Simulation summary

Task: estimate the DFT (r2SCAN) result for GaP [P6<sub>3</sub>/mmc, hexagonal] (remark: doubtful: it includes the strain energy of another functional's geometry).
Answer: total energy per atom referenced to the zinc-blende (B3) structure 504.3 meV/atom

Task: estimate the PBEsol+D3(BJ) result for rock-salt CdS (relaxed from the rocksalt structure).
Answer: total energy per atom referenced to the zinc-blende (B3) structure 14.77 meV/atom